According to PBEsol, CaPdNiP2 in I-4m2 has a lowest zone-centre optic mode frequency (negative when imaginary) of 113.3 cm^-1.

At the MACE-MPA-0 (machine-learned potential) level, In4AlP4Sb in Cm shows a lowest zone-centre optic mode frequency (negative when imaginary) of 31.21 cm^-1.